{"formula": "aqueous [Cu(C2H7NO)(H2O)2]⁺", "case": "T-shaped, singlet, ligand bound by 1 amine N, protonated at alcohol O; ligand, in any protonation state: ethanolamine", "xc": "B3LYP-D4/C-PCM with no outer waters", "highest harmonic vibrational frequency [cm-1]": 3818}
{"formula": "aqueous [YF₄(H₂O)₃]⁻ ion", "case": "distorted capped trigonal prismatic, singlet", "xc": "B3LYP-D4/C-PCM with no outer waters", "highest harmonic vibrational frequency [cm-1]": 3842}
{"formula": "aqueous [SnCl6]²⁻", "case": "octahedral, singlet", "xc": "B3LYP-D4/C-PCM with no outer waters", "highest harmonic vibrational frequency [cm-1]": 277}
{"formula": "aqueous [TiOCl₂(OH)(H₂O)₂]⁻ ion", "case": "six-coordinate, distorted octahedral, singlet spin state", "xc": "B3LYP-D4/C-PCM with no outer waters", "highest harmonic vibrational frequency [cm-1]": 3839}
{"formula": "[Hf(C₂H₃O₂)(OH)(H₂O)₄]²⁺ dissolved in water", "case": "pentagonal bipyramidal, singlet, ligand bound by 2 carboxyl O; ligand, in any protonation state: acetate", "xc": "B3LYP-D4/C-PCM with no outer waters", "highest harmonic vibrational frequency [cm-1]": 3895}
{"formula": "aqueous [Au(C3H4N2)(OH)]", "case": "linear, singlet, ligand bound by 1 ring N, protonated at ring N; ligand, in any protonation state: imidazole", "xc": "B3LYP-D4/C-PCM with no outer waters", "highest harmonic vibrational frequency [cm-1]": 3786}
{"formula": "aqueous [Ni(C₆H₁₂NO₄)(H₂O)₂]⁺ ion", "case": "octahedral, triplet, ligand bound by 2 alcohol OH, 1 amine N and 1 carboxyl O, protonated at coordinated alcohol O ×2; ligand, in any protonation state: bicinate", "xc": "B3LYP-D4/C-PCM with no outer waters", "highest harmonic vibrational frequency [cm-1]": 3832}
{"formula": "aqueous [Ru(NH₃)₅(OH)]⁺ ion", "case": "singlet octahedral complex", "xc": "B3LYP-D4/C-PCM with no outer waters", "highest harmonic vibrational frequency [cm-1]": 3786}
{"formula": "aqueous [Co(SO4)2(H2O)4]²⁻", "case": "octahedral, quartet, ligand bound by 2 sulfuryl O; ligand, in any protonation state: sulfate", "xc": "B3LYP-D4/C-PCM with no outer waters", "highest harmonic vibrational frequency [cm-1]": 3805}
{"formula": "aqueous [Ge(C2H4NO2)(OH)5]²⁻", "case": "octahedral, singlet, ligand bound by 1 amine N; ligand, in any protonation state: glycinate", "xc": "B3LYP-D4/C-PCM with no outer waters", "highest harmonic vibrational frequency [cm-1]": 3814}
{"formula": "aqueous [Al(C3H5O3)(H2O)4]²⁺", "case": "octahedral, singlet, ligand bound by 1 alcohol OH and 1 carboxyl O, protonated at coordinated alcohol O; ligand, in any protonation state: L-lactate", "xc": "B3LYP-D4/C-PCM with no outer waters", "highest harmonic vibrational frequency [cm-1]": 3802}
{"formula": "[Co(C₃H₁₀N₂)(H₂O)₄]²⁺ dissolved in water", "case": "octahedral, quartet, ligand bound by 2 amine N; ligand, in any protonation state: 1,3-diaminopropane", "xc": "B3LYP-D4/C-PCM with no outer waters", "highest harmonic vibrational frequency [cm-1]": 3835}